- MnBr2 [I-42d, tetragonal]: r²SCAN+U+rVV10 formation enthalpy -1.17 eV per atom; vs measured: MnBr2 (hexagonal, P-3m1): formation enthalpy = -384.9 kJ/mol, or -1.33 eV/atom (298 K)
- Mn2OF2 [Cc, monoclinic]: DFT (r2SCAN) theoretical band gap 1.88 eV
- Cu2BeSiTe4 [I-42m, tetragonal]: r²SCAN+rVV10 net magnetic moment μ 0.00 μ_B/atom
- Cs3TlCl6 [F-43m]: DFT (r2SCAN) density ρ 3.63 g/cm3, E_coh per atom 2.94 eV per atom
- YFeO4 [I41/amd, tetragonal]: DFT (PBE) formation enthalpy -2.12 eV per atom
- Ti3Sb [Pm-3n, cubic]: DFT (PBE) net magnetic moment μ 0.00 μ_B/atom
- Cs2RbAlBr6 [Fm-3m]: a fit to the RPA's screening (on r²SCAN's bands) screening parameter μ 1.18 Å⁻¹
- As3S6Br [P1, triclinic]: r²SCAN+D4 formation enthalpy -0.07 eV per atom
- CuMnOF2 [P1, triclinic]: r²SCAN+rVV10 theoretical smallest valence-to-conduction band separation at the same k-point 0.25 eV
- Cs2KMg3P3 [P-62m, hexagonal]: hybrid DFT (HSE06) theoretical band gap 1.51 eV
- KB2AsO6 [P1, triclinic], non-spin-polarized: DFT (r2SCAN) density ρ 3.24 g/cm3, E_coh per atom 5.41 eV per atom
- ScWO4 [C2/m]: r²SCANh net magnetic moment μ 0.00 μ_B/atom
- Y2Zr4O11 [Cm, monoclinic]: DFT (PBE) formation enthalpy -3.49 eV per atom
- Tl2ZnSe2 [C2/m, monoclinic], non-spin-polarized: r²SCAN+rVV10 formation enthalpy -0.54 eV per atom
- LiMgN [Pnma]: DFT (PBE) volume 10.6 Å3/atom
- NaPr2OsO6 [P21/c, monoclinic]: DFT (r2SCAN) (remark: 4f moments left out) maximum atomic magnetic moment μ_max 1.38 μ_B, net magnetization 0.00 T, energetic preference for ferromagnetism over the lowest-lying alternative ordering -12 meV per magnetic atom
- ErIrGe3 [I4mm]: DFT (PBE) density ρ 9.94 g/cm3, Fermi-level density of states 0.25 per eV per atom
- Ba2MnSbO6 [I4/mmm]: DFT (PBE) density ρ 6.58 g/cm3, decomposition energy (negative if stable) 67 meV per atom, E_coh per atom 5.03 eV per atom, Fermi-level density of states 0.02 per eV per atom
- RbBiTh2S6 [C2/m, monoclinic]: HSE06+D3 formation enthalpy -1.60 eV per atom
- LiTaN2 [I41/amd]: DFT (PBE) theoretical smallest valence-to-conduction band separation at the same k-point 0.35 eV
- RaB3O5Cl [P-421m]: hybrid DFT (HSE06) theoretical band gap 5.46 eV
- BeB2 [P6/mmm]: DFT (r2SCAN) net magnetic moment μ 0.00 μ_B/atom
- Cs2Co3O6 [P1, triclinic]: r²SCAN+U volume 17.9 Å3/atom
- Na2LiCuTe2 [R3m]: DFT (r2SCAN) volume 25.5 Å3/atom